Computed values

formula; case; method; ground-state Bader charge of Hf [e]; Q_Bader of Hf (final state, incl. core-hole charge) [e]; adsorbate's uptake of Bader electrons in response to core ionisation (overstates the charge transfer)
surface-hydroxylated m-HfO2(-111) (2.3 OH_t and 2.3 OH_br per nm²); Hf atom (bonded to 4 F, and to 2 O of the surface) of intact adsorbed HfF4, adsorbed at an areal density of 0.76/nm²; r2SCAN on r2SCAN+rVV10 geometries; 2.74; 2.97; 0.36